- Ga5AlP5Sb (space group Pmm2): AM05 computed maximum bandgap in the neighbourhood of the Fermi energy 0.827 eV, computed gap between the highest occupied and lowest unoccupied levels 0.827 eV
- Y3Ru2Zn (space group #123): DFT (LDA) electronic DOS in a window of about ±0.2 eV centered on the Fermi energy 0.647 states/eV per atom